Calculated properties

We ran HSE06 on O-site Br in monoclinic hafnium(IV) oxide (Wyckoff position 4e, coordinated by 3 Hf and 1 O at an average distance of 2.19 Å) and found that its distance from the Br atom to its nearest neighbour, Hf (charge +1) is 2.48 Å, its displacement of the Br atom from the lattice site (charge +1) is 0.78 Å, its distance from the Br atom to its nearest neighbour, Hf (charge 0) is 2.49 Å and its displacement of the Br atom from the lattice site (charge 0) is 0.78 Å.